Simulation summary

Task: estimate the DFT-PBEsol result for wurtzite aluminium nitride (10-10) in P6$_3$mc (8.1 Å thick layer).
Answer: ionization potential (IP) 5.72 eV
Experiment gives AlN (P63mc) an ionisation energy of 9.5 eV (air-exposed epitaxial film, unchanged after sputter and anneal, synchrotron ARUPS).

Q: What does DFT-r2SCAN give for rhombohedral aluminium carbide (11-20) (5.0 Å thick layer)?
A: The ionization potential (IP) is 4.73 eV.

Task: estimate the DFT-PBEsol result for Ga$_2$NAs (11-20) in R3m (5.4 Å thick layer).
Answer: ionization potential (IP) 4.95 eV

Q: What does DFT-HSE06 give for cubic gallium(III) antimonide (110) (6.5 Å thick layer)?
A: The ionization potential (IP) is 4.88 eV.
Measurements on it find an ionisation energy of 4.76 eV (single crystal, (110) face, photoelectric threshold).

Q: What does DFT-r2SCAN give for the (010) surface of MgCd2S3 in Imm2 (18.4 Å film)?
A: The ionization potential (IP) is 6.53 eV.

Q: What does DFT-PBEsol give for the (111) facet of vacancy-ordered double perovskite rubidium hexabromostannate(IV) (12.3 Å thick layer)?
A: The ionization potential (IP) is 6.32 eV.

Q: What does PBE+D3 give for a nanosheet of gallium monosulfide (GaS)?
A: The ionization potential (IP) is 6.29 eV.

Q: What does AM05 give for ZnHgS$_2$ (11-20) in P3m1 (3.9 Å thick layer)?
A: The ionization potential (IP) is 6.09 eV.